When the fluorine–oxygen complex (F_{i}–O_{C}) in 4H-silicon carbide [P63mc] (4H polytype, charge 0, spin 1/2, on the quasi-cubic site of C, about Cs symmetry, nucleus: C with 4 Si at 1.84 to 1.89 Å, 1.84 Å from the atom with the most spin, mean of 2 alike) is calculated with r2SCAN on HSE06 geometries (remark: in a test radical the isotropic part was over 25% off the all-electron value), the isotropic ¹³C hyperfine coupling constant is 26.6 MHz and the anisotropic ¹³C HFC A_aniso (A∥ = A_iso + 2A_aniso) is 0.93 MHz. We ran r2SCAN on HSE06 geometries on substitutional chlorine (ClC) in cubic diamond (carbon) (charge +2, spin 1/2, about C3v symmetry, nucleus: C with 4 C at 1.54 to 1.55 Å, 2.54 Å from the atom with the most spin, mean of 6 alike) (remark: in a test radical the isotropic part was over 25% off the all-electron value) and found that its isotropic ¹³C hyperfine coupling constant is 6.89 MHz and its anisotropic ¹³C HFC A_aniso (A∥ = A_iso + 2A_aniso) is 1.10 MHz.